| formula | space group | functional | computed VBM–CBM gap [eV] |
|---|---|---|---|
| CsK2CuGe4 | Pnma | HSE06 hybrid DFT | 0.81 |
| Co3MnF12 | C2/c | HSE06 hybrid DFT | 2.12 |
| PtAuO4 | P21/c | r2SCAN meta-GGA | 0.00 |
| Ni3Pt2Cm4Hf5Ge4As2F10 | R3m | HSE06 hybrid DFT | 0.30 |
| Cs4Mg3F10 | Cmce | HSE06 hybrid DFT | 8.54 |
| Mg2BeO3 | Pm | r2SCAN meta-GGA | 5.11 |
| Ge2TcO6 | P-31m | HSE06 hybrid DFT | 2.77 |
| La6O8(O2) | C2/m | r2SCAN meta-GGA | 4.03 |
| MnCo2Ir | P4mm | r2SCAN meta-GGA | 0.00 |
| InAl(OH)2F4 | Imma | HSE06 hybrid DFT | 5.74 |
| K2Ag3AuTe3 | C2/m | r2SCAN+rVV10 | 0.26 |
| Lu2Zn2O5 | P2/m | r2SCAN meta-GGA | 2.17 |